DFT-PBEsol gives rhombohedral β-CuCNS an E_form of 0.14 eV per atom.